Simulation summary

amorphous aluminum zinc tellurium oxide (Al0.25Zn0.09Te0.66O1.785); r²SCAN with HSE06's shift (remark: a learned potential made the glass); computed Tauc band gap: 3.722 eV; real part of the refractive index at 633 nm: 2.032
a-Se-Si-Ge-Te (29 at.% Si, 21 at.% Ge and 11 at.% Te, balance Se); r²SCAN with HSE06's shift (remark: a learned potential made the glass; this method failed a lab check: Tauc gap, between like materials); computed Tauc band gap: 1.338 eV
a-Hf23.8Al17.3O29.4N29.4; r²SCAN with HSE06's shift (remark: a learned potential made the glass); computed Tauc band gap: 3.615 eV; real part of the refractive index at 633 nm: 2.271
amorphous In16P12Te72; r²SCAN with HSE06's shift (remark: a learned potential made the glass; this method failed a lab check: Tauc gap, between like materials); computed Tauc band gap: 0.759 eV